DFT results

amorphous InGaZnO4 quenched at 3 K/ps, O atom (neighbours Zn at 1.97 Å (which has 4 O), Zn at 1.98 Å (4 O), In at 2.22 Å (6 O), In at 2.35 Å (5 O); 2.48 Å from the defect) at an O vacancy holding one H (charge +1; as H on metal; the missing O was bonded to 2 In and 1 Zn; nearest metals Zn at 2.1 Å, In at 2.1 Å, In at 2.1 Å, Ga at 3.0 Å and Zn at 3.5 Å) / HSE06 ΔSCF on r2SCAN geometries (remark: not checked against measurements; a learned potential made the glass; without the cell's charged background, about 0.2 eV higher per unit of positive charge) / O 1s core-level binding energy shift relative to the O average in the defect-free film -0.01 eV
dried amorphous SiO2 surface with strained, exposed Si and a free OH density of 1.4 nm⁻², O atom (in Cl4MoO; bonded to Mo, and to Si of the surface) of reacted MoOCl4 (inserted into a surface Si-O bond), surface concentration Γ = 0.69 nm⁻² / HSE06 ΔSCF on r2SCAN+rVV10 geometries (remark: not checked against measurements; one small patch, and a learned potential made the glass; the surface is metastable, as it has a lower form; other products may be lower) / O 1s binding energy minus that of O bonded to Mo in gaseous MoOCl4 -1.58 eV